Crystal & Space group & System & Method & Remark & Result & measured \\
\hline
monoclinic Rb$_{2}$Se$_{3}$Th & #12 & - & the Bethe-Salpeter equation (on r²SCAN's bands) & - & lowest singlet exciton binding energy from the Bethe–Salpeter equation 0.586 eV; energy offset ΔE of the lowest optically bright exciton from the lowest singlet state 0.000 meV; energy of the first non-dark singlet exciton relative to the lowest singlet 0.000 meV; total oscillator strength f$_{tot}$ of the first bright exciton 0.30 per nm³; first bright exciton's oscillator strength in its most strongly absorbed polarisation 0.9 per nm³; singlet–triplet energy gap ΔE$_{ST}$ 233.3 meV & - \\
ZnGaNOF6 & Pnma & - & r²SCAN+rVV10 & - & density 3.74 g/cm3; energy above the convex hull of competing phases -7 meV/atom; cohesive energy of the solid 3.89 eV atom⁻¹ & - \\
trigonal C$_{3}$Cl$_{2}$Nb$_{2}$Zr$_{2}$ & #164 & - & r²SCAN+rVV10 & - & net magnetic moment μ 0.0 μB/atom & - \\
monoclinic Al$_{2}$O$_{7}$Si$_{2}$ & #14 & - & r2SCAN meta-GGA & - & E$_{form}$ -3.1 eV atom⁻¹ & Al2O7Si2 (phase not stated): formation enthalpy -767.5 kcal/mol (298 K) \\
Pt7VO16 & C2/m & - & r²SCAN+U & - & density 10.90 g/cm3; energy above the convex hull of competing phases -4 meV/atom & - \\
orthorhombic indium(II) sulfide & #62 & - & r²SCAN+rVV10 & - & net magnetic moment μ 0.0 μB/atom & - \\
cubic ReTaVW & #216 & - & r2SCAN meta-GGA & - & density 16.30 g/cm3; energy above the convex hull of competing phases 74 meV/atom; cohesive energy of the solid 7.28 eV atom⁻¹; total density of states (TDOS) at E$_{F}$ 0.44 per eV per atom & - \\
Nb2N & I41/amd & - & DFT (PBEsol) & - & net magnetic moment μ 0.0 μB/atom & - \\
triclinic PdPt$_{9}$Sb$_{2}$Se$_{6}$ & #1 & - & r2SCAN meta-GGA & - & E$_{form}$ -0.4 eV atom⁻¹ & - \\
trigonal IrSn$_{4}$ & #152 & (01$\bar{1}$2) surface plane & r2SCAN meta-GGA & - & work function 4.3 eV & - \\
triclinic B$_{3}$In$_{2}$Se$_{3}$ & #2 & (1 0 1) surface plane & r2SCAN meta-GGA & - & work function 5.0 eV & - \\
CaF2 & Fm-3m & - & r2SCAN meta-GGA & - & E$_{form}$ -4.2 eV atom⁻¹ & formation enthalpy -1220 kJ/mol (298 K) \\
hexagonal dipotassium hexafluoronickelate & #186 & temperature: 300 & Boltzmann equation in r²SCAN & - & directionally averaged lattice contribution to the thermal conductivity at room temperature (DFT, r2SCAN) 0.94 W/(m K); r2SCAN BTE phonon thermal conductivity κ$_{ph}$ in the direction of poorest heat conduction at room temperature 0.80 W/(m K); ratio of largest to smallest principal lattice thermal conductivity at room temperature from the phonon Boltzmann equation at the r²SCAN level 1.25; mean relative phonon linewidth at room temperature (BTE, r2SCAN) 7.00 %; off-diagonal fraction κ$_{OD}$/κ$_{L}$ at room temperature (BTE, r2SCAN) 22.00 % & - \\
rhombohedral In$_{3}$Li$_{5}$Nb$_{5}$Rh$_{5}$Tl$_{2}$ & #160 & - & r²SCAN+rVV10 & - & density 9.35 g/cm3; energy above the convex hull of competing phases 42 meV/atom; cohesive energy of the solid 4.54 eV atom⁻¹ & - \\
orthorhombic AgS$_{3}$U & #62 & - & r2SCAN meta-GGA & - & E$_{form}$ -1.1 eV atom⁻¹ & - \\
rutile tin(IV) oxide & - & - & DD-r²SCANH with spin-orbit coupling & - & lowest direct band-to-band transition energy minus band gap in DD-r2SCANH 0.00 eV & - \\
BeWO4 & I41/amd & temperature: 300, grain: 20 & r²SCAN+U & - & lattice thermal conductivity along the most conductive direction at room temperature (BTE, r2SCAN+U) 24.20 W/(m K); average lattice thermal conductivity of the isotopically pure crystal at room temperature (BTE, r2SCAN+U) 23.02 W/(m K); Γ$_{4ph}$/Γ$_{total}$ of heat-carrying phonons at room temperature (r2SCAN+U, BTE) 2.0 %; MFP above which phonons contribute half of κ$_{L}$ at room temperature from the Boltzmann transport equation with r²SCAN+U 90.4 nm; lattice thermal conductivity along the a axis at room temperature from the Boltzmann transport equation with r2SCAN+U 24.20 W/(m K); lattice contribution to the thermal conductivity along b at room temperature (Peierls–Boltzmann equation, r2SCAN with a Hubbard U correction) 24.20 W/(m K) & - \\
cubic Ag$_{9}$Si$_{2}$Zn$_{2}$ & #217 & - & fully quasi-harmonic phonons in HSE06 (with r²SCAN's k-mesh correction) & - & average linear thermal expansion coefficient at room temperature (HSE06, full QHA) 28.5 ppm/°C & - \\
monoclinic Cu$_{3}$Na$_{6}$O$_{12}$SnTi$_{2}$ & #12 & - & r²SCAN+U & - & density 4.68 g/cm3; energy above the convex hull of competing phases 38 meV/atom & - \\
Pt2GeP2S & Pca21 & (001) surface & r2SCAN meta-GGA & may be polar & surface energy γ 1.4 J/m^2 & - \\
monoclinic ordered WTe$_{0.5}$S$_{1.5}$ & #6 & - & r²SCAN+rVV10 & - & net magnetic moment μ 0.0 μB/atom & - \\
tetragonal PbSnZn$_{10}$ & #141 & (3 1 0) surface plane & r2SCAN meta-GGA & - & surface energy γ 0.5 J/m^2 & - \\
rhombohedral Ge$_{3}$MgTe$_{5}$Zn & #160 & - & r²SCAN with independent particles and HSE06's gap & - & variation of the optical absorption onset with polarisation 0.09 eV; independent-particle electronic dielectric constant 17.30; maximum theoretical power conversion efficiency (PCE) of a solar absorber layer 30 nm thick 24.7 %; linear absorption coefficient at a wavelength of 589 nm 57.04 per μm & - \\
tetragonal Ba$_{3}$HfNb$_{4}$O$_{15}$ & #100 & - & r2SCAN meta-GGA & - & net magnetic moment μ 0.0 μB/atom & - \\